Crystal	Symmetry	Theory	Calculated Eg^dir [eV]
ordered MgSn0.5Ge0.5As2	I-4	HSE06	1.375